Compound  Case  Theory  Remark  Screening contribution to the Si 2p binding-energy shift, referenced to the average peak position inside the 4H-SiC without the defect [eV]
SiO2 on a 4H-SiC(11-20) substrate  added Si atom (bonded to 3 C at 1.88 to 1.95 Å and 1 Si at 2.58 Å; 2.6 Å into the 4H-SiC from the interface) at Si on C's site (charge +2; 2.6 Å into the 4H-SiC from the interface) in a stack  PBEsol ΔSCF on HSE06 geometries  atoms' shifts narrowly missed their lab check; one small model of the interface; includes a wider rearrangement of the stack; atoms move off their sites; the frozen core made Si's shifts 12% too large in test molecules  -0.42